Simulation summary

Ca6AuZn5 [#12], Mg substituting for Zn (next to 8 Ca), on 1 of 15 sublattice sites by vdW-DF-cx (remark: doubtful: it includes the strain energy of another functional's geometry) -> substitutional energy 0.21 eV
CoNi3Ge2Si2 [#38], Al substituting for Co, on 1 of 4 sublattice sites by GGA-PBEsol -> substitutional energy 1.79 eV
LaAg4Zn [#216], Ni substituting for Ag, on 1 of 16 sublattice sites by HSE06 -> substitutional energy 0.38 eV
LiZr3 [#139], Hf substituting for Li, on 1 of 8 sublattice sites by r²SCAN -> substitutional energy -0.79 eV
Pd5AuAl6 [#10], In substituting for Pd (site 2 of 3), on 1 of 20 sublattice sites by r²SCAN (remark: doubtful) -> substitutional energy 2.80 eV
ZrI2Cl [#38], S substituting for I (site 2 of 3), on 1 of 16 sublattice sites by vdW-DF2 -> substitutional energy -0.66 eV
Cu4ZnAl3 [#51], Sn substituting for Al (site 1 of 3), on 1 of 12 sublattice sites by PET-OMat-S (machine-learned potential) -> substitutional energy 1.26 eV
Mg2PdGa8 [#65], In substituting for Ga (site 1 of 3), on 1 of 24 sublattice sites by PET-OMat-S (machine-learned potential) (remark: doubtful: it relaxed to a cell whose proportions differ from the given one's by over 8%) -> substitutional energy 0.13 eV
Zr2Sn3S5Se5 [#156], Cl substituting for S (site 3 of 5), on 1 of 15 sublattice sites by LDA (remark: doubtful: it includes the strain energy of another functional's geometry) -> substitutional energy -0.45 eV
Ag2HgSnS2Te2 [C2], Tl substituting for Hg, 1 in 4 by GGA-PBEsol -> substitutional energy 0.27 eV
ZrNb3C2N2 [P4/mmm], Hf substituting for Zr, 1 in 4 by GGA-PBEsol -> substitutional energy -0.12 eV
Bi2S3O12 [C2/c], Nb substituting for S (site 1 of 2), 1 in 6 by HSE06 (remark: doubtful: it includes the strain energy of another functional's geometry) -> substitutional energy -1.56 eV
SrAg3Se3 [R-3], Au substituting for Ag, 1 in 12 by rev-vdW-DF2 (remark: doubtful: it includes the strain energy of another functional's geometry) -> substitutional energy 0.44 eV
Pd3Ge [I4/mcm], Li substituting for Pd (13-fold site), 1 in 24 by r²SCAN -> substitutional energy -0.35 eV
Nb2W2S7Te [#156], Ta substituting for W (site 2 of 2), on 1 of 6 sublattice sites by r2SCAN+D3(BJ) -> substitutional energy -1.24 eV
Ir3Ni4 [#139], Ru substituting for Ir (next to 8 Ir and 4 Ni), on 1 of 15 sublattice sites by r²SCAN -> substitutional energy 0.01 eV
Sr2MgRh4As3 [#21], Al substituting for As (4-fold site), on 1 of 9 sublattice sites by MACE-MPA-0 (machine-learned potential) -> substitutional energy 0.29 eV
TaW3S7Se [Pm], P substituting for S (site 5 of 7), 1 in 28 by r2SCAN+D3(BJ)-ATM -> substitutional energy 2.11 eV
TiRu4Al3 [#139], Pt substituting for Ru, on 1 of 16 sublattice sites by MS-B86bl (remark: doubtful: it includes the strain energy of another functional's geometry) -> substitutional energy -1.47 eV
Ca5Ir3O12 [#189], H substituting for O (5-fold site), on 1 of 24 sublattice sites by HSE06 -> substitutional energy 1.82 eV
Mg2Ir5GaB2 [#127], Au substituting for Ir (4-fold site), on 1 of 20 sublattice sites by SevenNet-0 (machine-learned potential) -> substitutional energy 0.97 eV
Hf3Ge2 [#127], Li substituting for Hf (4-fold site), on 1 of 18 sublattice sites by r²SCAN -> substitutional energy 1.14 eV
CaP [#189], Sn substituting for P (site 1 of 2), on 1 of 18 sublattice sites by HSE06 (remark: doubtful: it includes the strain energy of another functional's geometry) -> substitutional energy 2.50 eV
SrAu2ZnSn [I-4m2], Al substituting for Zn, 1 in 5 by LDA (remark: doubtful: it includes the strain energy of another functional's geometry) -> substitutional energy -0.48 eV
Cd5Hg3S8 [P3m1], Te substituting for S (site 3 of 8), 1 in 24 by vdW-DF2 -> substitutional energy 0.51 eV
AgPd2AuO4 [#10], N substituting for O (3-fold site), on 1 of 12 sublattice sites by vdW-DF-C09 (remark: doubtful: it includes the strain energy of another functional's geometry) -> substitutional energy 2.42 eV
Cu2B2SSe3 [#5], Ag substituting for Cu, on 1 of 8 sublattice sites by GGA-PBEsol -> substitutional energy 0.66 eV
rhombohedral BiAlO3 [#161], Cu substituting for Bi, on 1 of 8 sublattice sites by r²SCAN -> substitutional energy 3.50 eV
Ba5V5O14 [#164], Ca substituting for Ba (9-fold site), on 1 of 5 sublattice sites by r²SCAN -> substitutional energy 0.69 eV
Ba2ZrTiO6 [#225], La substituting for Zr, on 1 of 4 sublattice sites by N12 (remark: doubtful: it includes the strain energy of another functional's geometry) -> substitutional energy 4.05 eV
Cu2HgSnS4 [I-42m], Ge substituting for Sn, 1 in 4 by HSE06 (remark: doubtful: it includes the strain energy of another functional's geometry) -> substitutional energy 0.06 eV
TaMnPt2 [P4/mmm], Hf substituting for Ta, 1 in 8 by GGA-PBEsol -> substitutional energy -0.92 eV